Crystal  Symmetry  System  Theory  Remark  Result
Sr6ZnBi2 intermetallic  P-62m, hexagonal  (10-10) slab, 15.3 Å slab  HSE06 hybrid DFT  -  mean density of states in a window of roughly ±0.2 eV centred on EF 0.448 states/eV per atom
ScAlGe  P4/nmm  -  r2SCAN meta-GGA  -  mean density of states in a window of roughly ±0.2 eV centred on EF 0.484 states/eV per atom
Nb3In intermetallic  P4/mmm, tetragonal  (110) slab, 9.6 Å slab  HSE12s  doubtful  mean density of states in a window of roughly ±0.2 eV centred on EF 0.782 states/eV per atom
yttrium iridium oxide (YIr2O6)  -  (11-20) slab, film thickness ~10 Å, plane indexed on the ordered lattice, C replacing the outermost O atoms  MS-B86bl  -  mean density of states in a window of roughly ±0.2 eV centred on EF 0.422 states/eV per atom
Rh5Cu  C2/m  (110) surface, 6.8 Å film  BEEF-vdW  -  mean density of states in a window of roughly ±0.2 eV centred on EF 1.833 states/eV per atom
ScRh6Ga5 intermetallic  Cmmm, orthorhombic  (010) slab, 6.4 Å slab  HSE06 hybrid DFT  -  mean density of states in a window of roughly ±0.2 eV centred on EF 0.401 states/eV per atom
BaAuGa2  -  (001) film, about 14 Å thick (on the ordered crystal's own axes), with Cd for the outermost Ga  HSE06 hybrid DFT  -  mean density of states in a window of roughly ±0.2 eV centred on EF 0.451 states/eV per atom
Au3Ag2 intermetallic  I4/mmm, tetragonal  (110) slab, 8.1 Å slab  rMS-RPBEl  doubtful  mean density of states in a window of roughly ±0.2 eV centred on EF 0.273 states/eV per atom
Zr2Sn  -  (100) film, about 8 Å thick, with Al for the outermost Sn  DFT (PBEsol)  -  mean density of states in a window of roughly ±0.2 eV centred on EF 1.370 states/eV per atom
platinum palladium boride (Pt2PdB)  Cmcm, orthorhombic  (100) slab, 5.1 Å slab  DFT (PBEsol)  -  mean density of states in a window of roughly ±0.2 eV centred on EF 0.508 states/eV per atom
Ba6Pd2Zn intermetallic  P-31m, trigonal  -  DFT (PBEsol)  -  mean density of states in a window of roughly ±0.2 eV centred on EF 0.560 states/eV per atom; G_VRH 8.24 GPa; VRH-averaged elastic modulus E 21.34 GPa; elastic tensor component C11 28.92 GPa; elastic tensor component C12 12.84 GPa; elastic tensor component C13 11.69 GPa
Ti2TaMo3  P3m1  (11-20) surface, 9.1 Å film  DFT (PBEsol)  -  mean density of states in a window of roughly ±0.2 eV centred on EF 1.114 states/eV per atom